{"formula": "Al2O3/SiO2 on a (001)-oriented silicon substrate", "case": "O atom (bonded to 2 Si at 1.58 to 1.60 Å with an angle of 134°; 0.3 Å into the amorphous Al2O3 from the SiO2/Al2O3 interface nearest the channel's upper face) in a stack", "xc": "DFT-HSE06", "remark": "one small model of the interface", "intrinsic-atomic-orbital (IAO) charge of O (ground state) [e]": -0.90}
{"formula": "Al3Ni5", "sg": "Cmmm", "case": "vacancy on the aluminum sublattice, in the setting with a < b", "xc": "RPBE", "remark": "the same calculation in r2SCAN missed its lab check on diffusion in compounds", "migration barrier (along b) [eV]": 1.94, "activation energy of diffusion, formation plus migration (along b, stoichiometric crystal at 300 °C) [eV]": 3.27, "migration barrier (along c) [eV]": 1.23, "activation energy of diffusion, formation plus migration (along c, stoichiometric crystal at 300 °C) [eV]": 2.56}
{"formula": "alpha-cristobalite SiO2(101) with 4.9 surface NH2 sites/nm²", "case": "(dimethylamino)trimethylsilane adsorbed, cell footprint 1.63 nm²", "xc": "transition-state theory on r2SCAN+rVV10", "remark": "not checked against measurements; the slab has a lower form; the surface is metastable, as it has a lower form", "Arrhenius activation energy of molecular desorption (250 °C) [eV]": 0.55, "log10 of the prefactor of molecular desorption in s⁻¹ (250 °C)": 17.1, "log10 of the rate constant of molecular desorption in s⁻¹ (150 °C)": 10.6, "log10 of the rate constant of molecular desorption in s⁻¹ (250 °C)": 11.8, "log10 of the rate constant of molecular desorption in s⁻¹ (350 °C)": 12.7}
{"formula": "bare Si(100), with buckled dimers (p(2×2))", "case": "S atom (bonded to O and 2 Cl) of intact adsorbed SOCl2, coverage 0.85 per nm²", "xc": "HSE06 ΔSCF on r2SCAN+rVV10 geometries", "remark": "its lab check passed, but had no case like this; at best metastable, as a reacted form is lower; a bond of the surface opens; less sure, as electrons probably drifted into a level that the hole pulls down", "core-level S 2p3/2 binding energy (from the vacuum level of the adsorbate-free surface, calibrated to one measured line) [eV]": 168.54}
{"formula": "polar orthorhombic (Pca21) Hf0.5Zr0.5O2 with Nb on 12.5% of the cation sites and N on 6.25% of the anion sites", "case": "stress-free, one quasi-random Hf14Zr14Nb4O60N4 cell", "xc": "DFT-HSE06", "remark": "not checked against measurements", "lattice constant a [Å]": 5.248, "lattice constant b [Å]": 5.023, "lattice constant c [Å]": 5.062}
{"formula": "W(110) + 21.2 H/nm² (adsorbed on the bare surface)", "case": "simulation cell with a 0.85 nm² cross-section parallel to the surface", "xc": "r2SCAN+rVV10", "remark": "from a provisional projection", "mean ICOHP of the intact back bonds to W before the modification (surface W bonded to 4 H of the added atoms) [eV]": -2.60, "mean ICOHP of the intact back bonds to W after the modification (surface W bonded to 4 H of the added atoms) [eV]": -2.15}
{"formula": "amorphous In-Ga-Zn oxide (In:Ga:Zn = 4:2:3)", "case": "O atom (neighbours In at 2.01 Å (which has 4 O), In at 2.17 Å (6 O), In at 2.30 Å (6 O), Zn at 2.32 Å (5 O); 2.28 Å from the defect) at an O vacancy (charge +2; the missing O was bonded to 2 In and 1 Zn; nearest metals Zn at 2.0 Å, In at 2.4 Å, In at 2.6 Å, In at 3.1 Å and Zn at 3.1 Å)", "xc": "DFT-r2SCAN", "remark": "such values missed their lab check; a learned potential made the glass", "quadrupole coupling C_Q of ¹⁷O [MHz]": -3.20, "field-gradient asymmetry η": 0.68}
{"formula": "Si2H6(ads) on Ru(0001) with an initial acetylacetonate coverage of 2.5 per nm²", "case": "1.59 nm² cell, acac: acetylacetonate", "xc": "rev-vdW-DF2", "remark": "this method missed its lab check on clean surfaces; an adsorbate has partly split; an adsorbed state may be short-lived; it may split as it lands", "adsorption energy (negative if bound) [eV]": -4.11}
{"formula": "gas-phase dissociative ionization e⁻ + ZnCpCl → ZnCl + Cp⁺ + 2 e⁻", "xc": "B2GP-PLYP-D3(BJ)//ωB97X-D3(BJ)", "remark": "not checked against measurements", "thermochemical threshold energy at 0 K [eV]": 11.11}
{"formula": "In-Ga-Zn oxide (amorphous, 5:1:6 metal atomic ratio)", "case": "In atom (bonded to 5 O; 3.98 Å from the defect) (the higher in coupling of 2 such) at an O vacancy holding two H (charge 0; as two H on metals; the missing O was bonded to 3 In; nearest metals In at 2.0 Å, In at 2.4 Å, In at 2.5 Å, In at 2.6 Å and In at 3.1 Å)", "xc": "LAK on r2SCAN geometries", "remark": "such values missed their lab check, which had only other elements; a learned potential made the glass; includes a lasting rearrangement of the glass", "quadrupole coupling C_Q of ¹¹⁵In [MHz]": 129}
{"formula": "yttrium-doped tetragonal ZrO2 (space group P42/nmc) with Y on 6.25% of its cation sites and compensating vacancies on 1.56% of its O sites", "case": "film constrained in plane to the (111) net of the polar phase, biaxially strained by +3%, own lowest-energy orientation, alloy modeled by one Zr30Y2O63 SQS", "xc": "r2SCAN+rVV10", "remark": "not checked against measurements; the tetragonal cell is distorted, and is tetragonal only on average", "shortest edge of the pseudocubic cell [Å]": 5.149, "middle edge of the pseudocubic cell [Å]": 5.156, "longest edge of the pseudocubic cell [Å]": 5.271}
{"formula": "freestanding (011)-oriented nonpolar Pbcn Hf0.5Zr0.5O2 thin film with a thickness of 5 cation layers", "case": "indices in the a, b, c = 4.9, 5.7, 5.2 Å setting, Hf/Zr alternating plane by plane, adsorbate-free", "xc": "PBEsol on r2SCAN+rVV10 geometries", "remark": "not checked against measurements; it may have no barrier to the lower form; only metastable", "surface energy (mean of both faces) [J/m²]": 1.67, "energy relative to the bulk monoclinic (P21/c) phase [meV per cation]": 943.4, "magnitude of the difference between its faces' vacuum levels [eV]": 0.27}
{"formula": "TeHF → TeH + F (gas phase)", "xc": "r2SCAN-D4//ωB97X-D3(BJ)", "remark": "not checked against measurements", "bond dissociation energy at 0 K [eV]": 3.36}
{"formula": "initially bare Ag(111), after adsorbing 3.5 I per nm²", "case": "0.86 nm² cell", "xc": "r2SCAN+rVV10", "mean Bader charge (added I bonded to 3 Ag, in an fcc hollow) [e]": -0.31, "mean I-Ag bond length (added I bonded to 3 Ag, in an fcc hollow) [Å]": 2.886}
{"formula": "gaseous Pt(allyl)2", "case": "name: bis(allyl)platinum", "xc": "binary-encounter-Bethe (BEB) theory on Hartree-Fock orbitals with an ωB97M-V threshold", "remark": "not checked against measurements; Hartree-Fock's electronic state may differ from DFT's", "peak total electron-impact ionization cross section [Å²]": 20.9, "electron energy at the peak of the ionization cross section [eV]": 74}
{"formula": "SiH3OC(CH3)(CHC(CH3)(O)) adsorbate on Ir(211)", "xc": "r2SCAN+rVV10//rev-vdW-DF2", "remark": "the same calculation in rev-vdW-DF2 missed its lab check; a lower, chelated state may have been missed; some starts fell apart, so it may be short-lived", "adsorption energy (negative if bound) [eV]": -3.33, "formation energy (against CH4(g), H2O(g), SiH4(g) and H2(g)) [eV]": 2.50}
{"formula": "low-density amorphous structure of InGaZnO4 at 5.24 grams per cubic centimetre", "case": "Ga atom (bonded to 4 O at 1.83 to 1.92 Å), quenched, defect-free, sample ID 7", "xc": "LAK on r2SCAN geometries", "remark": "such values missed their lab check; a learned potential made the glass", "quadrupole coupling C_Q of ⁷¹Ga [MHz]": 20.2}
{"formula": "an adatom of P on free-standing monolayer 2H-WSe2", "xc": "r2SCAN+rVV10", "remark": "the same atoms are lower as another defect; not checked against measurements", "formation energy when neutral (from black P) [eV]": 3.18}
{"formula": "CF/C54-TiSi2(001) adsorption system with a bare substrate", "case": "not dissociated, surface concentration 0.64E14 cm-2", "xc": "r2SCAN+rVV10", "remark": "not checked against measurements; the thin slab distorts; the surface is metastable, as it has a lower form; at best metastable, as a reacted form is lower in r2SCAN+rVV10", "adsorption energy (negative if bound) [eV]": -5.25}
{"formula": "cubic gallium phosphide", "case": "substitutional tungsten impurity at the gallium site, charge state +1, 2 unpaired electrons, free-carrier scattering neglected", "xc": "r2SCAN + T-matrix and Boltzmann transport", "remark": "this method missed its lab check on dopants that give free carriers; the defect's scattering is probably a little low; leaves out scattering by the defect's spin or reorientation", "lattice thermal conductivity at 300 K (1e17 defects/cm³) [W/(m K)]": 103, "lattice thermal conductivity at 300 K (1e18 defects/cm³) [W/(m K)]": 98.5, "lattice thermal conductivity at 300 K (1e19 defects/cm³) [W/(m K)]": 74.1, "lattice thermal conductivity at 300 K (1e20 defects/cm³) [W/(m K)]": 36.5, "lattice thermal conductivity at 300 K (1e21 defects/cm³) [W/(m K)]": 14.4}
{"formula": "formation of adsorbed CH3CHCH2 from Ni(CH2CHCH2)* and H*, leaving Ni*, on Al/Ni-terminated NiAl(110)", "xc": "rev-vdW-DF2", "remark": "the saddle is only one stage's, and another may be higher; DFT didn't follow the whole path", "Ni-C distance in the transition state (breaking bond) [Å]": 2.75, "C-H distance in the transition state (forming bond) [Å]": 1.10, "magnitude of the transition state's imaginary frequency (rigid slab) [cm-1]": 54, "net Bader charge on the adsorbate in the transition state [e]": -1.05, "zero-point correction to the forward barrier [eV]": 0.08}
{"formula": "amorphous In-Ga oxide (In:Ga = 1:1)", "case": "In atom (with a share of the trapped electrons; neighbours O at 2.02, 2.16, 2.38 and 2.53 Å; nearest metal In at 2.94 Å; 1.75 Å from the defect) at an O vacancy (charge 0; the missing O was bonded to 4 In; nearest metals In at 1.7 Å, In at 2.1 Å, In at 2.5 Å, In at 2.6 Å and Ga at 3.8 Å)", "xc": "DFT-r2SCAN", "remark": "not checked against measurements; a learned potential made the glass; includes a lasting rearrangement of the glass; with the core hole its sign may differ", "initial-state In 1s binding-energy shift (relative to its element's mean in the defect-free film) [eV]": 0.03, "initial-state In 1s binding-energy shift (relative to the same atom without the defect) [eV]": 0.09}
{"formula": "AsH2Cl → AsHCl + H (gas phase)", "xc": "r2SCAN-D4//ωB97X-D3(BJ)", "remark": "not checked against measurements", "bond dissociation energy at 0 K [eV]": 2.85}
{"formula": "SiC (silicon carbide)", "sg": "P63mc", "case": "Sn_Si substitutional defect at a (0001) double Shockley SF (DSSF) with (6,2) stacking, 4H polytype, Zhdanov notation read towards the Si face, charge state 0", "xc": "r2SCAN (VASP)", "relaxation volume (far from the fault) [Å³]": 9.6}
{"formula": "B at the coincidence interface of Mo(110) with Ru(0001)", "case": "most stable site, one solute atom per 1.05 nm², matched at 15:16 surface cells, rotated by 24.7°, Ru strained by 3% and 0.9%", "xc": "DFT-r2SCAN", "remark": "an idealized interface, with no sites tried inside the Ru", "shortest B-Ru distance from the solute [Å]": 1.99, "shortest B-Mo distance from the solute [Å]": 2.12, "Bader charge of the B solute [e]": -0.46, "Voronoi volume of the B solute [Å³]": 9.7}
{"formula": "interstitial Cu in a-C:H (36 at.% H)", "case": "lowest-energy site per supercell, averaged over supercells", "xc": "PBEsol on r2SCAN geometries", "remark": "not checked against measurements; the glass is a bond-switching model", "transition level above valence band (+1/0) [eV]": 0.64, "transition level above valence band (0/-1) [eV]": 1.91}
{"formula": "the reaction SiH3CH2CHCH2* → CH2CHCH2* + SiH3* on Si-terminated NiSi2(111)", "xc": "optB88-vdW//rev-vdW-DF2", "remark": "not checked against measurements", "reaction energy (each species adsorbed separately) [eV]": -0.42}
{"formula": "the reaction HN(CH3)2* → N(CH3)2* + H* on Si-terminated hexagonal MoSi2(10-11)", "xc": "optB88-vdW//rev-vdW-DF2", "remark": "the same calculation in rev-vdW-DF2 missed its lab check", "activation barrier from the adsorbed reactant [eV]": 0.90, "energy of the transition state relative to the gas-phase reactant [eV]": -0.38}
{"formula": "alpha-Al2O3", "sg": "R-3c", "case": "N on O's site next to N on O's site, charge +1, spin 1/2, about C1 symmetry, nucleus: N with 1 N at 1.42 Å and 3 Al at 1.93 to 2.05 Å, part of the defect and with the most spin", "xc": "DFT-HSE06", "isotropic ¹⁴N hyperfine coupling a [MHz]": 20.3, "axial ¹⁴N hyperfine coupling b (A∥ = a + 2b) [MHz]": 29.1, "quadrupole coupling eQVzz/h of ¹⁴N [MHz]": -5.16, "field-gradient asymmetry η": 0.28, "net spin on the atom (in its Voronoi cell) [electrons]": 0.554, "net s spin on the atom (in its PAW sphere) [electrons]": 0.014}
{"formula": "gaseous ZnMe(StBu)", "xc": "PBE0-D3(BJ)", "dipole moment [D]": 1.68, "HOMO energy [eV]": -6.48, "calculated HOMO-LUMO gap [eV]": 5.96, "zero-point energy [kJ/mol]": 416.8, "standard entropy at 298 K [J/(mol K)]": 436, "harmonic wavenumber of the strongest infrared band [cm-1]": 3097}
{"formula": "SiOCN (amorphous, 11 at% H, model formula Si40O40N18C10H14)", "case": "one NO molecule, lowest-energy interstitial site of one cell, centre 2.82 Å from the nearest pristine host atom, shortest contact with the host O···H 2.72 Å, static configuration", "xc": "r2SCAN+rVV10", "remark": "the glass is a bond-switching model; the search can miss sites where the gas takes an electron or reacts", "Bader charge of the molecule [e]": -0.02, "share of the free molecule's spin that stays on it": 0.99, "bond length in the molecule [Å]": 1.166, "largest displacement of an atom of the glass [Å]": 0.04, "strain energy of the glass [eV]": 0.00}
{"formula": "w-aluminum nitride", "case": "complex formed by a substitutional carbon impurity at the nitrogen site and a vacancy on the nitrogen sublattice, most stable configuration on the diffusion path", "xc": "DFT-PBEsol", "remark": "a rival form or path lies close; not checked against measurements", "relaxation volume (charge +2, Fermi level at the valence band top) [Å³]": 11.6, "relaxation volume (charge +2, Fermi level at the conduction band bottom) [Å³]": 24.8}